First-principles data

* La3SiBr3 (I4132), (310) surface: r²SCAN E_surf 0.5 J/m^2
* VFe2Se3 (P21/m), (10-1) surface: r²SCAN+rVV10 E_surf 0.2 J/m^2
* EuRh3B (Pm-3m), (310) surface: r²SCAN+rVV10 E_surf 2.3 J/m^2
* Li2Ni3Zn4 (P-3m1), (10-11) surface, no spin: r²SCAN E_surf 1.3 J/m^2
* Pd2ZrCa (Fm-3m), (110) surface: r²SCAN E_surf 0.9 J/m^2
* SnZnK2Te4 (I-42m), (110) surface: r²SCAN+rVV10 (remark: may be polar) E_surf 0.7 J/m^2
* Pt2Ge (I4/mmm), (001) surface: r²SCAN E_surf 1.2 J/m^2
* CuYBaSe3 (Cmcm), (130) surface: r²SCAN E_surf 0.4 J/m^2
* Na2W2O7 (Cmc21), (010) surface: r²SCAN E_surf 0.2 J/m^2
* Nb5Sr4O15 (C2/m), (20-1) surface: r²SCAN E_surf 1.3 J/m^2
* Au2RbSb2 (C2/m), (20-1) surface: r²SCAN+rVV10 E_surf 0.4 J/m^2
* TbNi2Si2 (I4/mmm), (001) surface, no spin: r²SCAN E_surf 1.9 J/m^2